Computed values

Calculations on the S-F pair (S_C–F_i) in 4H-SiC (4H polytype, charge 0, Cs symmetry, atom: the defect's F, with 3 Si, 1 S and 4 C as neighbours) with DFT-r2SCAN yield an on-site IFC along the stiffest principal axis (rest of the lattice fixed) of 15.1 eV/Å², an on-site force constant along the intermediate principal axis (all other atoms fixed) of 13.9 eV/Å² and an on-site IFC (softest axis, other atoms fixed) of 13.0 eV/Å².

With DFT-r2SCAN, we obtain for P on Ge's site in zinc-blende SiGe [F-43m] (an ordered alloy, charge +1, Td symmetry, atom: the defect's P, with 4 Si as neighbours) an on-site IFC along the stiffest principal axis (rest of the lattice fixed) of 11.7 eV/Å², an on-site force constant along the intermediate principal axis (all other atoms fixed) of 11.7 eV/Å² and an on-site IFC (softest axis, other atoms fixed) of 11.7 eV/Å².

Calculations on the O-O pair (O_C–O_C) in diamond (C) (charge +1, Cs symmetry, atom: the defect's O with the shorter distance to its nearest C, with 2 C as neighbours) with DFT-r2SCAN yield an on-site IFC along the stiffest principal axis (rest of the lattice fixed) of 42.2 eV/Å², an on-site force constant along the intermediate principal axis (all other atoms fixed) of 34.9 eV/Å² and an on-site IFC (softest axis, other atoms fixed) of 16.7 eV/Å².

With DFT-r2SCAN, we obtain for the N-vacancy pair (N_Se–v_Zn) in zinc-blende ZnSe [F-43m] (charge -2, C3v symmetry, atom: the defect's N, with 3 Zn as neighbours) an on-site IFC along the stiffest principal axis (rest of the lattice fixed) of 14.7 eV/Å², an on-site force constant along the intermediate principal axis (all other atoms fixed) of 14.7 eV/Å² and an on-site IFC (softest axis, other atoms fixed) of 4.57 eV/Å².

With DFT-r2SCAN, we obtain for the B-O pair (B_Al–O_N) in w-AlN (charge -1, C1 but nearly Cs symmetry, atom: the defect's O, with 3 Al as neighbours) an on-site IFC along the stiffest principal axis (rest of the lattice fixed) of 22.4 eV/Å², an on-site force constant along the intermediate principal axis (all other atoms fixed) of 20.8 eV/Å² and an on-site IFC (softest axis, other atoms fixed) of 8.35 eV/Å².

Calculations on the C-S pair (C_Ge–S_Ge) in diamond-cubic Ge (at the measured lattice, charge 0, C3v symmetry, atom: the defect's S, with 3 Ge as neighbours) with DFT-r2SCAN yield an on-site IFC along the stiffest principal axis (rest of the lattice fixed) of 7.00 eV/Å², an on-site force constant along the intermediate principal axis (all other atoms fixed) of 6.99 eV/Å² and an on-site IFC (softest axis, other atoms fixed) of 4.15 eV/Å².

With DFT-r2SCAN, we obtain for the La-N pair (La_Hf–N_O) in HfZrO4 [Pc] (polar orthorhombic phase, Hf and Zr in alternate (001) planes, charge 0, at a 4-fold site of O, C1 symmetry, atom: the defect's N, with 1 O, 2 Zr, 1 Hf and 1 La as neighbours) an on-site IFC along the stiffest principal axis (rest of the lattice fixed) of 24.1 eV/Å², an on-site force constant along the intermediate principal axis (all other atoms fixed) of 20.6 eV/Å² and an on-site IFC (softest axis, other atoms fixed) of 9.30 eV/Å².

Calculations on the N-N pair (N_O–N_O) in B1 MgO (charge +4, C2v symmetry, atom: the other of the defect's two N, with 1 N and 4 Mg as neighbours) with DFT-r2SCAN yield an on-site IFC along the stiffest principal axis (rest of the lattice fixed) of 118.7 eV/Å², an on-site force constant along the intermediate principal axis (all other atoms fixed) of 6.52 eV/Å² and an on-site IFC (softest axis, other atoms fixed) of 2.64 eV/Å².